Q: What does r²SCAN give for a neutral indium antisite on the palladium site (InPd) (next to 4 In and 8 Pd) in Pd5AuIn2 [I4/mmm, no. 139] (32-atom host supercell, chemical potentials taken from the elemental phases)?
A: The formation energy E_f is -0.84 eV.